| Crystal | Functional | Remark | Result |
|---|---|---|---|
| Al(111) on top of Na2Te(111) | r2SCAN+rVV10 | this method failed a lab check: work of separation | W_sep 0.365 J m⁻² |
| Sm2O2Te(101) on top of WSe2(0001) | r2SCAN+rVV10 | - | W_sep 0.494 J m⁻²; shortest distance across the interface 3.12 angstrom; interface dipole barrier -1.57 eV |
| MgPdF6(11-20) on top of In2Ge2O7(110) | r2SCAN+rVV10 | - | W_sep 0.657 J m⁻²; shortest distance across the interface 1.92 angstrom; interface dipole barrier 0.688 eV |
| Pm-3m CsAu(110) on P63/mmc WSe2(0001) | r2SCAN+rVV10 | - | W_sep 0.352 J m⁻²; shortest distance across the interface 3.53 angstrom; interface dipole barrier -0.729 eV |
| Cu3VSe4(110) on top of Si(110), coincidence cell 2 | r2SCAN+rVV10 | - | W_sep 1.18 J m⁻²; shortest distance across the interface 2.27 angstrom; interface dipole barrier -0.814 eV |
| I4/mmm TaNi2(112) on Pm-3m KZnF3(100) | r2SCAN+rVV10 | this method failed a lab check: work of separation | W_sep 2.42 J m⁻² |
| Pmn21 Cu2HgSiS4(010) on R-3m GeSb2Te4(0001) | r2SCAN+rVV10 | - | W_sep 0.274 J m⁻²; shortest distance across the interface 3.51 angstrom; interface dipole barrier 0.0687 eV |
| Na(110) on top of LaSn3(110) | r2SCAN+rVV10 | - | W_sep 1.03 J m⁻²; shortest distance across the interface 3.09 angstrom; contact potential difference V_CPD -1.30 eV |
| Ga(100) on top of Ta2Ni(110) | r2SCAN+rVV10 | - | W_sep 4.27 J m⁻²; shortest distance across the interface 2.35 angstrom; contact potential difference V_CPD 0.0370 eV |
| TaNi3(100) on top of Sb(0001), coincidence cell 2 | r2SCAN+rVV10 | - | W_sep 1.82 J m⁻²; shortest distance across the interface 2.53 angstrom; contact potential difference V_CPD 0.794 eV |
| Ba2MgWO6(110) on top of GaAs(110) | r2SCAN+rVV10 | - | W_sep 0.698 J m⁻²; shortest distance across the interface 1.94 angstrom; interface dipole barrier -1.32 eV |
| NiMnSb(100) on top of TeO2(101) | r2SCAN+rVV10 | this method failed a lab check: work of separation | W_sep 1.46 J m⁻² |
| HoHg(100) on top of MoN(10-10) | r2SCAN+rVV10 | - | W_sep 3.90 J m⁻²; shortest distance across the interface 2.24 angstrom; contact potential difference V_CPD -1.03 eV |
| Cu(001) on N-ended Ta2N(0001) (ε-Fe2N structure) | r2SCAN+rVV10 | - | W_sep 2.10 J m⁻²; adhesion energy Wad (capped at twice the metal's surface energy) 2.10 J m⁻²; contact angle 87.8 °; separation between the metal and substrate slabs 1.57 angstrom |
| Co2FeSi(110) on top of CoAl(110) | r2SCAN+rVV10 | - | W_sep 5.43 J m⁻²; shortest distance across the interface 2.35 angstrom; contact potential difference V_CPD -0.0814 eV |
| R-3c IrF3(10-11) on Pm-3m Ca3BiN(100) | r2SCAN+rVV10 | - | W_sep 3.50 J m⁻²; shortest distance across the interface 2.24 angstrom; interface dipole barrier 3.49 eV |
| NbAs(101) on top of BaBiO3(10-1) | r2SCAN+rVV10 | this method failed a lab check: work of separation | W_sep 3.19 J m⁻² |
| MgI2(0001) on top of Bi2O3(10-1) | r2SCAN+rVV10 | - | W_sep 0.183 J m⁻²; shortest distance across the interface 3.41 angstrom; interface dipole barrier -0.139 eV |
| hexagonal MoS2(0001) on top of YCuO2(11-20) | r2SCAN+rVV10 | - | W_sep 0.497 J m⁻²; shortest distance across the interface 2.93 angstrom; interface dipole barrier 0.559 eV |
| Fm-3m Al(111) on Pm-3m PdCu3(111) | r2SCAN+rVV10 | - | W_sep 3.37 J m⁻²; shortest distance across the interface 2.37 angstrom; contact potential difference V_CPD -0.723 eV |
| MgTi2O5(001) on top of ZrS2(0001) | r2SCAN+rVV10 | - | W_sep 0.310 J m⁻²; shortest distance across the interface 2.88 angstrom; interface dipole barrier -0.220 eV |
| Fm-3m Ag(111) on F-43m ErNiSb(110) | r2SCAN+rVV10 | this method failed a lab check: work of separation | W_sep 1.84 J m⁻² |
| Sr3SiO(010) on top of BaS(100) | r2SCAN+rVV10 | - | W_sep 0.732 J m⁻²; shortest distance across the interface 2.54 angstrom; interface dipole barrier 0.216 eV |
| LaCrO3(100) on top of AlAs(110) | r2SCAN+rVV10 | - | W_sep 1.93 J m⁻²; shortest distance across the interface 1.81 angstrom; interface dipole barrier -2.00 eV |
| GaAs(110) on top of KTaO3(110), coincidence cell 3 | r2SCAN+rVV10 | - | W_sep 0.833 J m⁻²; shortest distance across the interface 1.92 angstrom; interface dipole barrier 0.963 eV |
| PrHg(100) on top of cubic TaN(100) | r2SCAN+rVV10 | - | W_sep 2.12 J m⁻²; shortest distance across the interface 2.39 angstrom; contact potential difference V_CPD -0.0458 eV |
| ZnGa2Se4(001) on top of SrO(100), coincidence cell 2 | r2SCAN+rVV10 | - | W_sep 1.10 J m⁻²; shortest distance across the interface 1.79 angstrom; interface dipole barrier 2.83 eV |
| LiC(112) on top of MgO(100) | r2SCAN+rVV10 | - | W_sep 0.499 J m⁻²; shortest distance across the interface 2.07 angstrom; interface dipole barrier 0.639 eV |
| I4/mmm NbGa3(001) on Im-3m W(110) | r2SCAN+rVV10 | - | W_sep 4.77 J m⁻²; shortest distance across the interface 2.58 angstrom; contact potential difference V_CPD -0.573 eV |
| Cmcm Ca3VN3(100) on Ia-3 Lu2O3(100) | r2SCAN+rVV10 | - | W_sep 2.25 J m⁻²; shortest distance across the interface 2.19 angstrom; interface dipole barrier -0.000289 eV |
| ZrTe2(0001) on top of CoSi2(111) | r2SCAN+rVV10 | - | W_sep 0.516 J m⁻²; shortest distance across the interface 2.70 angstrom; contact potential difference V_CPD -0.254 eV |
| ZnGa2O4(110) on top of cubic CdSe(110) | r2SCAN+rVV10 | - | W_sep 0.963 J m⁻²; shortest distance across the interface 2.25 angstrom; interface dipole barrier 0.254 eV |